[LDA] HgNbRh2 (I4/mmm, #139): volume = 15.4 Å³ per atom
[MS2] LaCo2B2 (I4/mmm): D(E) averaged from about 0.2 eV below to about 0.2 eV above E_F = 0.421 states/eV per atom
[PBEsol] Nb2Ru (P4/mmm, #123): D(E) averaged from about 0.4 eV below to about 0.4 eV above E_F = 0.955 states/eV per atom, largest normal-mode wavenumber at the simulation cell's Brillouin-zone center = 270.0 1/cm
[HSE06] Ca2PtAuN (P4/mmm) (remark: without LO-TO splitting): maximum zone-center phonon frequency (no LO-TO splitting) = 756 1/cm
[optB86b-vdW] AlGeTe2 (R-3m, #166): formation enthalpy = -0.19 eV per atom
[optB88-vdW] AuGa6La (P4/mmm, #123), P = 10 GPa: D(E) averaged from about 0.2 eV below to about 0.2 eV above E_F = 0.264 states/eV per atom
[PBEsol] InLiPdZr (F-43m, #216) (remark: doubtful): average high-frequency dielectric constant = 21.48, direction-averaged n(0) = 4.634
[r²SCAN] CGaHfMo (P-3m1, #164): volume = 14.6 Å³ per atom
[r2SCAN+D3(BJ)-ATM] CdZn2SSe2 (Cm), +1% uniaxial strain along [100]: average high-frequency dielectric constant = 6.168, direction-averaged n(0) = 2.484
[HSE06] AlTiW (I4mm, #107): formation enthalpy = -0.13 eV per atom
[r²SCAN] BrF4I3Rb4 (Amm2, #38), uniaxial [001] strain of +1%: volume = 29.7 Å³ per atom
[rVV10] S3Sb6Se2Te4 (Cm, #8) (remark: without LO-TO splitting): maximum zone-center phonon frequency (no LO-TO splitting) = 228 1/cm